DFT results

According to RPBE, the Σ5 (210) twin boundary in B20 CoSi (remark: not checked against measurements) has a work of separation of 2.78 J m-2.

At the DFT-PBEsol level, the Σ9 (221)[1-10] symmetric tilt grain boundary in fcc Ir (remark: not checked against measurements) shows a work of separation of 4.71 J m-2.

At the DFT-r2SCAN level, the Σ37 (750)[001] symmetric tilt grain boundary in bcc Ta (remark: not checked against measurements) shows a work of separation of 4.21 J m-2.

At the DFT-PBEsol level, the Σ9 (114)[1-10] symmetric tilt boundary in fcc Cu (remark: not checked against measurements; a lower structure may exist; may depend on the cell's size) shows a work of separation of 3.29 J m-2.

According to DFT-r2SCAN, the (77-1)/(-5-57) asymmetric tilt boundary with a Σ11 misorientation about [1-10] in face-centred cubic Al (remark: not checked against measurements) has a work of separation of 1.56 J m-2.

According to DFT-PBEsol, the D022 Al3Ti(112) / 7.3 F atoms per nm² / D022 Al3Ti(112) junction (layers from bottom to top, close-packed rows in parallel, the two leads related by a twin) (remark: the same calculation in r2SCAN missed its lab check; an idealized interface; a lower structure may exist) has a minimum work of separation of 1.49 J m-2.

According to DFT-r2SCAN, an interlayer of hydrogen (8.1 atoms/nm²) sandwiched between two (111) surfaces of L1_2-ordered Al3Sc (stack order bottom → top, close-packed atomic rows parallel, both electrodes aligned) (remark: this method missed its lab check; an idealized interface; a lower structure may exist) has a minimum work of separation of 1.48 J m-2.

According to RPBE, the fcc Rh(001)/N/fcc Rh(001) junction with 6.9 N atoms per nm² (stack given from the bottom upwards, close-packed rows aligned) (remark: the same calculation in r2SCAN missed its lab check; an idealized interface) has a minimum work of separation of 2.40 J m-2.

According to RPBE, the Σ33 [11-2](714) symmetric tilt boundary in IrAl (CsCl structure) (remark: not checked against measurements) has a work of separation of 2.65 J m-2.

According to RPBE, the C54 TiSi2(001)/TiSi2(001) interface with 3.4 N atoms/nm² (written from lowest layer to highest, close-packed rows running in the same direction, cell with a shortest and c longest) (remark: the same calculation in r2SCAN missed its lab check; an idealized interface) has a minimum work of separation of 2.38 J m-2.

According to DFT-PBEsol, the Σ37 (610)[001] symmetric tilt grain boundary in CsCl-type RhAl (remark: not checked against measurements) has a work of separation of 4.10 J m-2.

According to DFT-r2SCAN, the bcc Mo(110)/S/bcc Mo(110) junction with 3.6 S atoms per nm² (stack given from the bottom upwards, close-packed rows aligned) (remark: this method missed its lab check; an idealized interface; it has moments that may be an artifact) has a minimum work of separation of 4.33 J m-2.

According to DFT-r2SCAN, the (30-32)[1-210] symmetric tilt grain boundary in AlB2-type TiB2 (remark: not checked against measurements; the cut leaves faces that lie above the crystal's plain ones) has a work of separation of 6.52 J m-2.

According to DFT-r2SCAN, the Σ51 (551)[1-10] symmetric tilt grain boundary in fluorite CoSi2 (remark: not checked against measurements; may include another fault beside the boundary; a lower structure may exist; may depend on the cell's size) has a work of separation of 2.86 J m-2.

According to RPBE, the Σ5 (310)[001] symmetric tilt grain boundary in bcc Fe (remark: not checked against measurements) has a work of separation of 2.99 J m-2.

At the DFT-PBEsol level, the Σ3 [1-10] asymmetric tilt CSL boundary joining the (11-1) and (-1-15) planes in diamond-cubic carbon (remark: not checked against measurements; a lower structure may exist; the boundary was relaxed in a higher electronic state) shows a work of separation of 7.55 J m-2.

At the DFT-PBEsol level, the (-121) twin interface in monoclinic ZrO2 (remark: not checked against measurements; a lower structure may exist) shows a work of separation of 1.68 J m-2.

At the DFT-PBEsol level, the (201) twin interface in NiSi (MnP type) (remark: not checked against measurements) shows a work of separation of 3.97 J m-2.

At the DFT-PBEsol level, the Si-terminated fluorite NiSi2(111) / 8 N atoms per nm² / Si-terminated fluorite NiSi2(111) junction (listed from the bottom up, close-packed rows parallel, the two leads twinned) (remark: the same calculation in r2SCAN missed its lab check; an idealized interface; the parted faces rebuild; a lower structure may exist) shows a minimum work of separation of 2.07 J m-2.

According to DFT-r2SCAN, the Σ13(510) symmetric tilt grain boundary about the [001] axis in fcc silver (remark: not checked against measurements) has a work of separation of 1.60 J m-2.

According to DFT-r2SCAN, the Σ75 (7-51)[11-2] symmetric tilt grain boundary in diamond-cubic Si (remark: not checked against measurements) has a work of separation of 2.96 J m-2.

At the DFT-r2SCAN level, the Σ3 (111)[1-10] symmetric tilt grain boundary in rock-salt TiC (remark: not checked against measurements) shows a work of separation of 9.19 J m-2.

At the DFT-r2SCAN level, the Σ9 (552)/(-1-12)[1-10] asymmetric tilt grain boundary in bcc W (remark: not checked against measurements; the cut leaves faces that lie above the crystal's plain ones) shows a work of separation of 5.21 J m-2.

At the DFT-HSE06 level, the (201)[010] symmetric tilt grain boundary in rutile SnO2 (remark: not checked against measurements; may depend on the cell's size) shows a work of separation of 1.30 J m-2.